## interstitial Y atom in organosilicate glass (SiCOH) with 25% CH₂ bridges, charge +1, mean over cells
r2SCAN meta-GGA results
remark: the glass is a bond-switching model
Bader net charge qB of Y at the top of the migration barrier: 2.13 e
net spin moment at the migration saddle point: 0.0 Bohr magnetons
nearest-neighbour distance of Y at the migration saddle point: 1.89 Å
saddle-point strain energy of the amorphous network during migration: 9.11 eV

## Ni₂Si (Pnma), yttrium diffusion by exchange with a vacancy, on Ni's site, paired with a vacancy of Ni, axes b < a < c
r2SCAN meta-GGA results
Bader charge of Y in the lowest-energy configuration: 1.54 e
magnetic moment of the yttrium atom in the minimum-energy configuration: 0 Bohr magnetons
defect-induced volume change upon relaxation, lowest-energy state: 12.7 Å³
minimum Y-Ni distance in the ground state: 2.64 Å
minimum Y-Si distance in the ground state: 2.68 Å

## cubic Y2O3 (Ia-3), Cu on Y's site, charge -2, on the Y site with 6 O at 2.25 to 2.33 Å
r2SCAN meta-GGA results
avg. Bader charge (2 Y sites, 3.3 Å from defect center): 2.20 e
Y Bader charge (one atom, 3.5 Å from the defect center): 2.21 e
avg. Bader charge (3 Y sites, 3.6 Å from defect center): 2.19 e
Y Bader charge (one atom, 3.8 Å from the defect center): 2.20 e
Y Bader charge (one atom, 4.0 Å from the defect center): 2.20 e
O Bader charge (one atom, 4.0 Å from the defect center): -1.47 e

## isolated Y atom dissolved interstitially in a-C:H (H atomic fraction 36%), charge +1, mean over cells' lowest sites
r2SCAN meta-GGA results
remark: the glass is a bond-switching model; an electronic state is unsure
electrons lost by Y according to Bader charge analysis: 1.96 e
total spin magnetic moment: 0.0 Bohr magnetons

## an extra Y atom in amorphous Cu50Zr50, relaxed from the largest voids, mean over sites
r2SCAN meta-GGA results
remark: a learned potential made the glass
q_Bader(Y) at the lowest-barrier saddle point: 1.18 e
QTAIM atomic volume of Y at the saddle point of the hop with the smallest migration barrier: 17.0 Å³
local moment on the Y atom at the top of the lowest migration barrier: 0 Bohr magnetons
shortest interatomic distance to Y at the saddle point of the minimum-barrier jump: 2.63 Å